DFT results

With HSE06 + Boltzmann transport with a constant mean free path, we obtain for PRe2 [#62] (structure optimized with r2SCAN, axes chosen so that c > a > b) (remark: not checked against measurements) an orbital MR (B ⊥ I, Bλ = 100 T nm, three-axis average) of 0.78 %, an orbital MR (B ⊥ I, Bλ = 1000 T nm, three-axis average) of 20 %, a longitudinal orbital MR ratio [ρ(B) − ρ(0)]/ρ(0) at Bℓ = 100 T nm, three-axis mean of 0.29 % and a longitudinal orbital MR ratio [ρ(B) − ρ(0)]/ρ(0) at Bℓ = 1000 T nm, three-axis mean of 6.9 %.

With PBEsol + Boltzmann transport with a constant mean free path, we obtain for Bi2Pt3Se2 [#199] (r2SCAN-optimized geometry) (remark: not checked against measurements) an orbital MR (B ⊥ I, Bλ = 100 T nm, three-axis average) of 1.2 %, an orbital MR (B ⊥ I, Bλ = 1000 T nm, three-axis average) of 55 %, a longitudinal orbital MR ratio [ρ(B) − ρ(0)]/ρ(0) at Bℓ = 100 T nm, three-axis mean of 0.61 % and a longitudinal orbital MR ratio [ρ(B) − ρ(0)]/ρ(0) at Bℓ = 1000 T nm, three-axis mean of 19 %.

Calculations on ScCuGe [P-62m] (r2SCAN structure) with PBEsol + Boltzmann transport with a constant mean free path (remark: not checked against measurements) yield an orbital MR (B ⊥ I, Bλ = 100 T nm, three-axis average) of 1.2 %, an orbital MR (B ⊥ I, Bλ = 1000 T nm, three-axis average) of 55 %, a longitudinal orbital MR ratio [ρ(B) − ρ(0)]/ρ(0) at Bℓ = 100 T nm, three-axis mean of 0.41 % and a longitudinal orbital MR ratio [ρ(B) − ρ(0)]/ρ(0) at Bℓ = 1000 T nm, three-axis mean of 11 %.

Calculations on BaIn2Rh [#63] (geometry optimized at the r²SCAN level, axis convention a < c < b) with LAK + Boltzmann transport with a constant mean free path (remark: not checked against measurements) yield an orbital MR (B ⊥ I, Bλ = 100 T nm, three-axis average) of 2.5 %, an orbital MR (B ⊥ I, Bλ = 1000 T nm, three-axis average) of 56 %, a longitudinal orbital MR ratio [ρ(B) − ρ(0)]/ρ(0) at Bℓ = 100 T nm, three-axis mean of 1.0 % and a longitudinal orbital MR ratio [ρ(B) − ρ(0)]/ρ(0) at Bℓ = 1000 T nm, three-axis mean of 14 %.

With r2SCAN with spin–orbit coupling + Boltzmann transport with a constant mean free path, we obtain for alpha-Si3Ta5 [#140] (r2SCAN-optimized geometry) (remark: not checked against measurements) an orbital MR (B ⊥ I, Bλ = 100 T nm, three-axis average) of 2.8 %, an orbital MR (B ⊥ I, Bλ = 1000 T nm, three-axis average) of 65 %, a longitudinal orbital MR ratio [ρ(B) − ρ(0)]/ρ(0) at Bℓ = 100 T nm, three-axis mean of 1.4 % and a longitudinal orbital MR ratio [ρ(B) − ρ(0)]/ρ(0) at Bℓ = 1000 T nm, three-axis mean of 24 %.

With r2SCAN + Boltzmann transport with a constant mean free path, we obtain for Ba3Ge16Ir4 [#139] (r2SCAN-optimized geometry) (remark: not checked against measurements) an orbital MR (B ⊥ I, Bλ = 100 T nm, three-axis average) of 7.8 %, an orbital MR (B ⊥ I, Bλ = 1000 T nm, three-axis average) of 170 %, a longitudinal orbital MR ratio [ρ(B) − ρ(0)]/ρ(0) at Bℓ = 100 T nm, three-axis mean of 3.4 % and a longitudinal orbital MR ratio [ρ(B) − ρ(0)]/ρ(0) at Bℓ = 1000 T nm, three-axis mean of 34 %.

With HSE06 + Boltzmann transport with a constant mean free path, we obtain for NiSbZr [#62] (structure optimized with r2SCAN, axes chosen so that c > a > b) (remark: not checked against measurements) an orbital MR (B ⊥ I, Bλ = 100 T nm, three-axis average) of 1.4 %, an orbital MR (B ⊥ I, Bλ = 1000 T nm, three-axis average) of 42 %, a longitudinal orbital MR ratio [ρ(B) − ρ(0)]/ρ(0) at Bℓ = 100 T nm, three-axis mean of 0.85 % and a longitudinal orbital MR ratio [ρ(B) − ρ(0)]/ρ(0) at Bℓ = 1000 T nm, three-axis mean of 25 %.

Calculations on CaPtAl [Pnma] (r2SCAN structure, axes b < a < c) with r2SCAN + Boltzmann transport with a constant mean free path (remark: not checked against measurements) yield an orbital MR (B ⊥ I, Bλ = 100 T nm, three-axis average) of 3.1 %, an orbital MR (B ⊥ I, Bλ = 1000 T nm, three-axis average) of 73 %, a longitudinal orbital MR ratio [ρ(B) − ρ(0)]/ρ(0) at Bℓ = 100 T nm, three-axis mean of 1.7 % and a longitudinal orbital MR ratio [ρ(B) − ρ(0)]/ρ(0) at Bℓ = 1000 T nm, three-axis mean of 31 %.

Calculations on AgHf [#129] (r2SCAN-optimized geometry) with r2SCAN + Boltzmann transport with a constant mean free path (remark: not checked against measurements) yield an orbital MR (B ⊥ I, Bλ = 100 T nm, three-axis average) of 0.71 %, an orbital MR (B ⊥ I, Bλ = 1000 T nm, three-axis average) of 24 %, a longitudinal orbital MR ratio [ρ(B) − ρ(0)]/ρ(0) at Bℓ = 100 T nm, three-axis mean of 0.34 % and a longitudinal orbital MR ratio [ρ(B) − ρ(0)]/ρ(0) at Bℓ = 1000 T nm, three-axis mean of 11 %.

Calculations on NbNiP [Pnma] (r2SCAN structure, axes b < a < c) with PBEsol + Boltzmann transport with a constant mean free path (remark: not checked against measurements) yield an orbital MR (B ⊥ I, Bλ = 100 T nm, three-axis average) of 6.5 %, an orbital MR (B ⊥ I, Bλ = 1000 T nm, three-axis average) of 180 %, a longitudinal orbital MR ratio [ρ(B) − ρ(0)]/ρ(0) at Bℓ = 100 T nm, three-axis mean of 3.5 % and a longitudinal orbital MR ratio [ρ(B) − ρ(0)]/ρ(0) at Bℓ = 1000 T nm, three-axis mean of 42 %.

With r2SCAN with spin–orbit coupling + Boltzmann transport with a constant mean free path, we obtain for Y3Ni7B2 [P63/mmc] (r2SCAN structure) (remark: not checked against measurements) an orbital MR (B ⊥ I, Bλ = 100 T nm, three-axis average) of 3.8 %, an orbital MR (B ⊥ I, Bλ = 1000 T nm, three-axis average) of 69 %, a longitudinal orbital MR ratio [ρ(B) − ρ(0)]/ρ(0) at Bℓ = 100 T nm, three-axis mean of 1.6 % and a longitudinal orbital MR ratio [ρ(B) − ρ(0)]/ρ(0) at Bℓ = 1000 T nm, three-axis mean of 21 %.

Calculations on ZrCuSi [Pnma] (r2SCAN structure, axes b < a < c) with r2SCAN + Boltzmann transport with a constant mean free path (remark: not checked against measurements) yield an orbital MR (B ⊥ I, Bλ = 100 T nm, three-axis average) of 1.5 %, an orbital MR (B ⊥ I, Bλ = 1000 T nm, three-axis average) of 44 %, a longitudinal orbital MR ratio [ρ(B) − ρ(0)]/ρ(0) at Bℓ = 100 T nm, three-axis mean of 1.0 % and a longitudinal orbital MR ratio [ρ(B) − ρ(0)]/ρ(0) at Bℓ = 1000 T nm, three-axis mean of 26 %.

Calculations on BaGa2H2 [#164] (r2SCAN-optimized geometry) with HSE06 + Boltzmann transport with a constant mean free path (remark: not checked against measurements; its Fermi surface is small, so slight doping could change this greatly) yield an orbital MR (B ⊥ I, Bλ = 100 T nm, three-axis average) of 4.5 %, an orbital MR (B ⊥ I, Bλ = 1000 T nm, three-axis average) of 230 %, a longitudinal orbital MR ratio [ρ(B) − ρ(0)]/ρ(0) at Bℓ = 100 T nm, three-axis mean of 1.1 % and a longitudinal orbital MR ratio [ρ(B) − ρ(0)]/ρ(0) at Bℓ = 1000 T nm, three-axis mean of 23 %.

Calculations on AuTl2 [I4/mcm] (r2SCAN structure) with PBEsol + Boltzmann transport with a constant mean free path (remark: not checked against measurements) yield an orbital MR (B ⊥ I, Bλ = 100 T nm, three-axis average) of 3.2 %, an orbital MR (B ⊥ I, Bλ = 1000 T nm, three-axis average) of 78 %, a longitudinal orbital MR ratio [ρ(B) − ρ(0)]/ρ(0) at Bℓ = 100 T nm, three-axis mean of 1.4 % and a longitudinal orbital MR ratio [ρ(B) − ρ(0)]/ρ(0) at Bℓ = 1000 T nm, three-axis mean of 22 %.

With r2SCAN with spin–orbit coupling + Boltzmann transport with a constant mean free path, we obtain for Pt11Zr9 [#87] (r2SCAN-optimized geometry) (remark: not checked against measurements) an orbital MR (B ⊥ I, Bλ = 100 T nm, three-axis average) of 3.2 %, an orbital MR (B ⊥ I, Bλ = 1000 T nm, three-axis average) of 84 %, a longitudinal orbital MR ratio [ρ(B) − ρ(0)]/ρ(0) at Bℓ = 100 T nm, three-axis mean of 1.5 % and a longitudinal orbital MR ratio [ρ(B) − ρ(0)]/ρ(0) at Bℓ = 1000 T nm, three-axis mean of 30 %.

Calculations on Li2MgPb [#225] (r2SCAN-optimized geometry) with r2SCAN + Boltzmann transport with a constant mean free path (remark: not checked against measurements) yield an orbital MR (B ⊥ I, Bλ = 100 T nm, three-axis average) of 1.4 %, an orbital MR (B ⊥ I, Bλ = 1000 T nm, three-axis average) of 43 %, a longitudinal orbital MR ratio [ρ(B) − ρ(0)]/ρ(0) at Bℓ = 100 T nm, three-axis mean of 0.94 % and a longitudinal orbital MR ratio [ρ(B) − ρ(0)]/ρ(0) at Bℓ = 1000 T nm, three-axis mean of 15 %.

With LAK + Boltzmann transport with a constant mean free path, we obtain for Ag5O6Pb2 [#162] (r2SCAN-optimized geometry) (remark: not checked against measurements) an orbital MR (B ⊥ I, Bλ = 100 T nm, three-axis average) of 0.14 %, an orbital MR (B ⊥ I, Bλ = 1000 T nm, three-axis average) of 10 %, a longitudinal orbital MR ratio [ρ(B) − ρ(0)]/ρ(0) at Bℓ = 100 T nm, three-axis mean of 0.008 % and a longitudinal orbital MR ratio [ρ(B) − ρ(0)]/ρ(0) at Bℓ = 1000 T nm, three-axis mean of 0.37 %.

With LAK + Boltzmann transport with a constant mean free path, we obtain for YCd3 [Cmcm] (r2SCAN structure, axes c < a < b) (remark: not checked against measurements) an orbital MR (B ⊥ I, Bλ = 100 T nm, three-axis average) of 2.1 %, an orbital MR (B ⊥ I, Bλ = 1000 T nm, three-axis average) of 56 %, a longitudinal orbital MR ratio [ρ(B) − ρ(0)]/ρ(0) at Bℓ = 100 T nm, three-axis mean of 0.91 % and a longitudinal orbital MR ratio [ρ(B) − ρ(0)]/ρ(0) at Bℓ = 1000 T nm, three-axis mean of 17 %.

Calculations on Au4CaCd2 [#139] (r2SCAN-optimized geometry) with r2SCAN + Boltzmann transport with a constant mean free path (remark: not checked against measurements) yield an orbital MR (B ⊥ I, Bλ = 100 T nm, three-axis average) of 3.5 %, an orbital MR (B ⊥ I, Bλ = 1000 T nm, three-axis average) of 64 %, a longitudinal orbital MR ratio [ρ(B) − ρ(0)]/ρ(0) at Bℓ = 100 T nm, three-axis mean of 2.4 % and a longitudinal orbital MR ratio [ρ(B) − ρ(0)]/ρ(0) at Bℓ = 1000 T nm, three-axis mean of 27 %.

Calculations on Ni2TaGa [Fm-3m] (r2SCAN structure) with PBEsol + Boltzmann transport with a constant mean free path (remark: not checked against measurements; the lattice has imaginary phonons at 295 K in one or more functionals) yield an orbital MR (B ⊥ I, Bλ = 100 T nm, three-axis average) of 0.57 %, an orbital MR (B ⊥ I, Bλ = 1000 T nm, three-axis average) of 34 %, a longitudinal orbital MR ratio [ρ(B) − ρ(0)]/ρ(0) at Bℓ = 100 T nm, three-axis mean of 0.20 % and a longitudinal orbital MR ratio [ρ(B) − ρ(0)]/ρ(0) at Bℓ = 1000 T nm, three-axis mean of 4.0 %.

Calculations on CGaSc3 [#221] (r2SCAN-optimized geometry) with r2SCAN with spin–orbit coupling + Boltzmann transport with a constant mean free path (remark: not checked against measurements; its Fermi surface is small, so slight doping could change this greatly) yield an orbital MR (B ⊥ I, Bλ = 100 T nm, three-axis average) of 5.6 %, an orbital MR (B ⊥ I, Bλ = 1000 T nm, three-axis average) of 200 %, a longitudinal orbital MR ratio [ρ(B) − ρ(0)]/ρ(0) at Bℓ = 100 T nm, three-axis mean of 1.4 % and a longitudinal orbital MR ratio [ρ(B) − ρ(0)]/ρ(0) at Bℓ = 1000 T nm, three-axis mean of 12 %.

With PBEsol + Boltzmann transport with a constant mean free path, we obtain for AuLuSi [#187] (r2SCAN-optimized geometry) (remark: not checked against measurements) an orbital MR (B ⊥ I, Bλ = 100 T nm, three-axis average) of 1.5 %, an orbital MR (B ⊥ I, Bλ = 1000 T nm, three-axis average) of 77 %, a longitudinal orbital MR ratio [ρ(B) − ρ(0)]/ρ(0) at Bℓ = 100 T nm, three-axis mean of 0.21 % and a longitudinal orbital MR ratio [ρ(B) − ρ(0)]/ρ(0) at Bℓ = 1000 T nm, three-axis mean of 4.3 %.

With PBEsol + Boltzmann transport with a constant mean free path, we obtain for Cu4Ge4Sc3 [#71] (r2SCAN-optimized geometry with lattice parameters a < b < c) (remark: not checked against measurements) an orbital MR (B ⊥ I, Bλ = 100 T nm, three-axis average) of 1.2 %, an orbital MR (B ⊥ I, Bλ = 1000 T nm, three-axis average) of 34 %, a longitudinal orbital MR ratio [ρ(B) − ρ(0)]/ρ(0) at Bℓ = 100 T nm, three-axis mean of 0.43 % and a longitudinal orbital MR ratio [ρ(B) − ρ(0)]/ρ(0) at Bℓ = 1000 T nm, three-axis mean of 7.1 %.

Calculations on Chevrel phase CdMo6Se8 (r2SCAN-optimized geometry) with LAK + Boltzmann transport with a constant mean free path (remark: not checked against measurements) yield an orbital MR (B ⊥ I, Bλ = 100 T nm, three-axis average) of 2.0 %, an orbital MR (B ⊥ I, Bλ = 1000 T nm, three-axis average) of 57 %, a longitudinal orbital MR ratio [ρ(B) − ρ(0)]/ρ(0) at Bℓ = 100 T nm, three-axis mean of 1.1 % and a longitudinal orbital MR ratio [ρ(B) − ρ(0)]/ρ(0) at Bℓ = 1000 T nm, three-axis mean of 24 %.

With r2SCAN with spin–orbit coupling + Boltzmann transport with a constant mean free path, we obtain for Rh2Sb [#62] (structure optimized with r2SCAN, axes chosen so that c > a > b) (remark: not checked against measurements) an orbital MR (B ⊥ I, Bλ = 100 T nm, three-axis average) of 2.3 %, an orbital MR (B ⊥ I, Bλ = 1000 T nm, three-axis average) of 57 %, a longitudinal orbital MR ratio [ρ(B) − ρ(0)]/ρ(0) at Bℓ = 100 T nm, three-axis mean of 0.69 % and a longitudinal orbital MR ratio [ρ(B) − ρ(0)]/ρ(0) at Bℓ = 1000 T nm, three-axis mean of 13 %.

With r2SCAN + Boltzmann transport with a constant mean free path, we obtain for Au2CaGe2 [#139] (r2SCAN-optimized geometry) (remark: not checked against measurements) an orbital MR (B ⊥ I, Bλ = 100 T nm, three-axis average) of 0.89 %, an orbital MR (B ⊥ I, Bλ = 1000 T nm, three-axis average) of 25 %, a longitudinal orbital MR ratio [ρ(B) − ρ(0)]/ρ(0) at Bℓ = 100 T nm, three-axis mean of 0.25 % and a longitudinal orbital MR ratio [ρ(B) − ρ(0)]/ρ(0) at Bℓ = 1000 T nm, three-axis mean of 8.0 %.

With r2SCAN + Boltzmann transport with a constant mean free path, we obtain for NiAs-type ILa (r2SCAN-optimized geometry) (remark: not checked against measurements; the structure isn't fully relaxed; without dispersion, so weakly bound layers or chains may lie too far apart) an orbital MR (B ⊥ I, Bλ = 100 T nm, three-axis average) of 3.6 %, an orbital MR (B ⊥ I, Bλ = 1000 T nm, three-axis average) of 130 %, a longitudinal orbital MR ratio [ρ(B) − ρ(0)]/ρ(0) at Bℓ = 100 T nm, three-axis mean of 1.2 % and a longitudinal orbital MR ratio [ρ(B) − ρ(0)]/ρ(0) at Bℓ = 1000 T nm, three-axis mean of 19 %.

Calculations on NbPZr [#62] (structure optimized with r2SCAN, axes chosen so that c > a > b) with r2SCAN with spin–orbit coupling + Boltzmann transport with a constant mean free path (remark: not checked against measurements) yield an orbital MR (B ⊥ I, Bλ = 100 T nm, three-axis average) of 4.0 %, an orbital MR (B ⊥ I, Bλ = 1000 T nm, three-axis average) of 91 %, a longitudinal orbital MR ratio [ρ(B) − ρ(0)]/ρ(0) at Bℓ = 100 T nm, three-axis mean of 1.2 % and a longitudinal orbital MR ratio [ρ(B) − ρ(0)]/ρ(0) at Bℓ = 1000 T nm, three-axis mean of 19 %.

Calculations on HfP2 [#62] (structure optimized with r2SCAN, axes chosen so that c > a > b) with r2SCAN + Boltzmann transport with a constant mean free path (remark: not checked against measurements) yield an orbital MR (B ⊥ I, Bλ = 100 T nm, three-axis average) of 2.9 %, an orbital MR (B ⊥ I, Bλ = 1000 T nm, three-axis average) of 92 %, a longitudinal orbital MR ratio [ρ(B) − ρ(0)]/ρ(0) at Bℓ = 100 T nm, three-axis mean of 1.2 % and a longitudinal orbital MR ratio [ρ(B) − ρ(0)]/ρ(0) at Bℓ = 1000 T nm, three-axis mean of 24 %.

With r2SCAN with spin–orbit coupling + Boltzmann transport with a constant mean free path, we obtain for CaMgPb [Pnma] (r2SCAN structure, axes b < a < c) (remark: not checked against measurements; its Fermi surface is small, so slight doping could change this greatly) an orbital MR (B ⊥ I, Bλ = 100 T nm, three-axis average) of 3.0 %, an orbital MR (B ⊥ I, Bλ = 1000 T nm, three-axis average) of 110 %, a longitudinal orbital MR ratio [ρ(B) − ρ(0)]/ρ(0) at Bℓ = 100 T nm, three-axis mean of 0.39 % and a longitudinal orbital MR ratio [ρ(B) − ρ(0)]/ρ(0) at Bℓ = 1000 T nm, three-axis mean of 6.6 %.

With LAK + Boltzmann transport with a constant mean free path, we obtain for CsCl-type IrGa [Pm-3m] (r2SCAN structure) (remark: not checked against measurements) an orbital MR (B ⊥ I, Bλ = 100 T nm, three-axis average) of 1.3 %, an orbital MR (B ⊥ I, Bλ = 1000 T nm, three-axis average) of 41 %, a longitudinal orbital MR ratio [ρ(B) − ρ(0)]/ρ(0) at Bℓ = 100 T nm, three-axis mean of 0.49 % and a longitudinal orbital MR ratio [ρ(B) − ρ(0)]/ρ(0) at Bℓ = 1000 T nm, three-axis mean of 5.7 %.

With LAK + Boltzmann transport with a constant mean free path, we obtain for InLu2Ni2 [#127] (r2SCAN-optimized geometry) (remark: not checked against measurements) an orbital MR (B ⊥ I, Bλ = 100 T nm, three-axis average) of 2.8 %, an orbital MR (B ⊥ I, Bλ = 1000 T nm, three-axis average) of 66 %, a longitudinal orbital MR ratio [ρ(B) − ρ(0)]/ρ(0) at Bℓ = 100 T nm, three-axis mean of 0.68 % and a longitudinal orbital MR ratio [ρ(B) − ρ(0)]/ρ(0) at Bℓ = 1000 T nm, three-axis mean of 10 %.